First-principles data

DD-PBE0 on HSE06 geometries gives a V_In center in monoclinic InGaZnO4 in P2/m, #10 (Ga/Zn order: rows, net charge: 0, spin: 1/2, site: In (6 O, d_avg = 2.19 Å), approx. point group: C1) (remark: the state is in doubt) a summed spin population Σρ(Ga) of 0.00 electrons, a summed spin population Σρ(In) of 0.00 electrons, a summed spin population Σρ(O) of 1.00 electrons and a summed spin population Σρ(Zn) of 0.00 electrons.
DD-PBE0 on HSE06 geometries gives O on N's site next to a vacancy of Ga in wurtzite GaN in P63mc (charge 0, spin 1, about Cs symmetry) (remark: the ground state is unsure) a summed spin population Σρ(Ga) of -0.02 electrons, a summed spin population Σρ(N) of 2.02 electrons and a summed spin population Σρ(O) of 0.00 electrons.
DFT-HSE06 gives a Ni_Ga center in β-Ga2O3 in C2/m, #12 (charge -1, spin 1, on the Ga site with 6 O at a mean 2.00 Å, about Cs symmetry) a summed spin population Σρ(Ga) of 0.01 electrons, a summed spin population Σρ(Ni) of 1.75 electrons and a summed spin population Σρ(O) of 0.24 electrons.